First-principles data

monoclinic hafnia [P21/c], Tc substituting for Hf, net spin 0 μB at charge +3 and 1 μB at charge +2 by HSE06 hybrid DFT (remark: the host also self-traps holes; such energies were too low in their lab check) => vertical excitation energy from the VBM to the defect level, initial charge state +3 1.34 eV